First-principles data

Task: estimate the binary-encounter-Bethe (BEB) theory on Hartree-Fock orbitals with an ωB97M-V threshold result for gaseous GeFI (name: fluoroiodogermylene) (remark: not checked against measurements).
Answer: total ionization cross section at an incident electron energy of 10 eV 0.0594 Å², total ionization cross section at an incident electron energy of 12 eV 1.00 Å², total ionization cross section at an incident electron energy of 15 eV 2.56 Å², total ionization cross section at an incident electron energy of 20 eV 4.73 Å², total ionization cross section at an incident electron energy of 30 eV 7.40 Å² and total ionization cross section at an incident electron energy of 50 eV 9.09 Å²

Task: estimate the binary-encounter-Bethe (BEB) theory on Hartree-Fock orbitals with an ωB97M-V threshold result for gaseous NiCl2(py) (name: dichloro(pyridine)nickel) (remark: not checked against measurements; Hartree-Fock's electronic state may differ from DFT's).
Answer: total ionization cross section at an incident electron energy of 10 eV 0.00695 Å², total ionization cross section at an incident electron energy of 12 eV 0.481 Å², total ionization cross section at an incident electron energy of 15 eV 2.77 Å², total ionization cross section at an incident electron energy of 20 eV 6.79 Å², total ionization cross section at an incident electron energy of 30 eV 12.9 Å² and total ionization cross section at an incident electron energy of 50 eV 18.4 Å²

Task: estimate the binary-encounter-Bethe (BEB) theory on Hartree-Fock orbitals with an ωB97M-V threshold result for gaseous EtC≡CEt (name: 3-hexyne) (remark: not checked against measurements).
Answer: total ionization cross section at an incident electron energy of 10 eV 0.242 Å², total ionization cross section at an incident electron energy of 12 eV 0.907 Å², total ionization cross section at an incident electron energy of 15 eV 2.08 Å², total ionization cross section at an incident electron energy of 20 eV 5.26 Å², total ionization cross section at an incident electron energy of 30 eV 10.0 Å² and total ionization cross section at an incident electron energy of 50 eV 14.1 Å²

Q: What does binary-encounter-Bethe (BEB) theory on Hartree-Fock orbitals with an ωB97M-V threshold give for gaseous AuS (name: gold monosulfide) (remark: not checked against measurements; Hartree-Fock's electronic state may differ from DFT's)?
A: The total ionization cross section at an incident electron energy of 10 eV is 0.178 Å², the total ionization cross section at an incident electron energy of 12 eV is 0.900 Å², the total ionization cross section at an incident electron energy of 15 eV is 2.17 Å², the total ionization cross section at an incident electron energy of 20 eV is 4.42 Å², the total ionization cross section at an incident electron energy of 30 eV is 7.20 Å² and the total ionization cross section at an incident electron energy of 50 eV is 9.23 Å².

Q: What does binary-encounter-Bethe (BEB) theory on Hartree-Fock orbitals with an ωB97M-V threshold give for gaseous CHF2 (name: difluoromethyl radical) (remark: not checked against measurements)?
A: The total ionization cross section at an incident electron energy of 10 eV is 0.00269 Å², the total ionization cross section at an incident electron energy of 12 eV is 0.0931 Å², the total ionization cross section at an incident electron energy of 15 eV is 0.223 Å², the total ionization cross section at an incident electron energy of 20 eV is 0.533 Å², the total ionization cross section at an incident electron energy of 30 eV is 1.65 Å² and the total ionization cross section at an incident electron energy of 50 eV is 3.02 Å².

Q: What does binary-encounter-Bethe (BEB) theory on Hartree-Fock orbitals with an ωB97M-V threshold give for gaseous AgCl(C2H4) (name: chloro(ethylene)silver) (remark: not checked against measurements; Hartree-Fock's electronic state may differ from DFT's)?
A: The total ionization cross section at an incident electron energy of 10 eV is 0.166 Å², the total ionization cross section at an incident electron energy of 12 eV is 1.05 Å², the total ionization cross section at an incident electron energy of 15 eV is 2.56 Å², the total ionization cross section at an incident electron energy of 20 eV is 5.33 Å², the total ionization cross section at an incident electron energy of 30 eV is 9.31 Å² and the total ionization cross section at an incident electron energy of 50 eV is 12.6 Å².

Q: What does binary-encounter-Bethe (BEB) theory on Hartree-Fock orbitals with an ωB97M-V threshold give for gaseous GeH(OMe)2 (name: hydridodimethoxogermanium) (remark: not checked against measurements)?
A: The total ionization cross section at an incident electron energy of 10 eV is 0.214 Å², the total ionization cross section at an incident electron energy of 12 eV is 0.444 Å², the total ionization cross section at an incident electron energy of 15 eV is 1.37 Å², the total ionization cross section at an incident electron energy of 20 eV is 3.64 Å², the total ionization cross section at an incident electron energy of 30 eV is 7.47 Å² and the total ionization cross section at an incident electron energy of 50 eV is 10.9 Å².

Q: What does binary-encounter-Bethe (BEB) theory on Hartree-Fock orbitals with an ωB97M-V threshold give for gaseous Ru(O2CH)3 (name: tris(formato)ruthenium) (remark: not checked against measurements; its ionization threshold is unsure; Hartree-Fock's electronic state may differ from DFT's)?
A: The total ionization cross section at an incident electron energy of 10 eV is 0.0531 Å², the total ionization cross section at an incident electron energy of 12 eV is 0.235 Å², the total ionization cross section at an incident electron energy of 15 eV is 0.966 Å², the total ionization cross section at an incident electron energy of 20 eV is 3.55 Å², the total ionization cross section at an incident electron energy of 30 eV is 8.85 Å² and the total ionization cross section at an incident electron energy of 50 eV is 14.3 Å².

Q: What does binary-encounter-Bethe (BEB) theory on Hartree-Fock orbitals with an ωB97M-V threshold give for gaseous AlCl2(SMe) (name: dichloro(methanethiolato)aluminium) (remark: not checked against measurements)?
A: The total ionization cross section at an incident electron energy of 10 eV is 0.0441 Å², the total ionization cross section at an incident electron energy of 12 eV is 0.466 Å², the total ionization cross section at an incident electron energy of 15 eV is 2.07 Å², the total ionization cross section at an incident electron energy of 20 eV is 5.76 Å², the total ionization cross section at an incident electron energy of 30 eV is 10.6 Å² and the total ionization cross section at an incident electron energy of 50 eV is 14.3 Å².

Task: estimate the binary-encounter-Bethe (BEB) theory on Hartree-Fock orbitals with an ωB97M-V threshold result for gaseous SnI4 (name: tin tetraiodide) (remark: not checked against measurements).
Answer: total ionization cross section at an incident electron energy of 10 eV 0.211 Å², total ionization cross section at an incident electron energy of 12 eV 2.50 Å², total ionization cross section at an incident electron energy of 15 eV 7.35 Å², total ionization cross section at an incident electron energy of 20 eV 13.8 Å², total ionization cross section at an incident electron energy of 30 eV 20.5 Å² and total ionization cross section at an incident electron energy of 50 eV 24.0 Å²

Task: estimate the binary-encounter-Bethe (BEB) theory on Hartree-Fock orbitals with an ωB97M-V threshold result for gaseous Pd(CO)4 (name: tetracarbonylpalladium) (remark: not checked against measurements; Hartree-Fock's electronic state may differ from DFT's).
Answer: total ionization cross section at an incident electron energy of 10 eV 0.348 Å², total ionization cross section at an incident electron energy of 12 eV 0.980 Å², total ionization cross section at an incident electron energy of 15 eV 2.05 Å², total ionization cross section at an incident electron energy of 20 eV 4.17 Å², total ionization cross section at an incident electron energy of 30 eV 8.98 Å² and total ionization cross section at an incident electron energy of 50 eV 13.7 Å²

Q: What does binary-encounter-Bethe (BEB) theory on Hartree-Fock orbitals with an ωB97M-V threshold give for gaseous VI3 (name: vanadium triiodide) (remark: not checked against measurements; its ionization threshold is unsure; Hartree-Fock's electronic state may differ from DFT's)?
A: The total ionization cross section at an incident electron energy of 10 eV is 0.153 Å², the total ionization cross section at an incident electron energy of 12 eV is 1.51 Å², the total ionization cross section at an incident electron energy of 15 eV is 5.20 Å², the total ionization cross section at an incident electron energy of 20 eV is 9.97 Å², the total ionization cross section at an incident electron energy of 30 eV is 15.1 Å² and the total ionization cross section at an incident electron energy of 50 eV is 18.0 Å².

Q: What does binary-encounter-Bethe (BEB) theory on Hartree-Fock orbitals with an ωB97M-V threshold give for gaseous PH(iPr) (name: hydrido(isopropyl)phosphorus) (remark: not checked against measurements)?
A: The total ionization cross section at an incident electron energy of 10 eV is 0.212 Å², the total ionization cross section at an incident electron energy of 12 eV is 0.746 Å², the total ionization cross section at an incident electron energy of 15 eV is 1.95 Å², the total ionization cross section at an incident electron energy of 20 eV is 4.66 Å², the total ionization cross section at an incident electron energy of 30 eV is 8.57 Å² and the total ionization cross section at an incident electron energy of 50 eV is 11.6 Å².

Task: estimate the binary-encounter-Bethe (BEB) theory on Hartree-Fock orbitals with an ωB97M-V threshold result for gaseous SiF2(NMe2) (name: (dimethylamido)difluorosilicon) (remark: not checked against measurements).
Answer: total ionization cross section at an incident electron energy of 10 eV 0.186 Å², total ionization cross section at an incident electron energy of 12 eV 0.494 Å², total ionization cross section at an incident electron energy of 15 eV 1.08 Å², total ionization cross section at an incident electron energy of 20 eV 2.89 Å², total ionization cross section at an incident electron energy of 30 eV 6.55 Å² and total ionization cross section at an incident electron energy of 50 eV 10.1 Å²

Q: What does binary-encounter-Bethe (BEB) theory on Hartree-Fock orbitals with an ωB97M-V threshold give for gaseous GaCl2(NC4H8) (name: dichloro(pyrrolidino)gallium) (remark: not checked against measurements)?
A: The total ionization cross section at an incident electron energy of 10 eV is 0.206 Å², the total ionization cross section at an incident electron energy of 12 eV is 0.517 Å², the total ionization cross section at an incident electron energy of 15 eV is 2.29 Å², the total ionization cross section at an incident electron energy of 20 eV is 6.71 Å², the total ionization cross section at an incident electron energy of 30 eV is 13.2 Å² and the total ionization cross section at an incident electron energy of 50 eV is 18.8 Å².

Task: estimate the binary-encounter-Bethe (BEB) theory on Hartree-Fock orbitals with an ωB97M-V threshold result for gaseous ZnMe2(NMe3) (name: dimethyl(trimethylamine)zinc) (remark: not checked against measurements).
Answer: total ionization cross section at an incident electron energy of 10 eV 0.283 Å², total ionization cross section at an incident electron energy of 12 eV 0.883 Å², total ionization cross section at an incident electron energy of 15 eV 2.42 Å², total ionization cross section at an incident electron energy of 20 eV 6.41 Å², total ionization cross section at an incident electron energy of 30 eV 12.6 Å² and total ionization cross section at an incident electron energy of 50 eV 18.0 Å²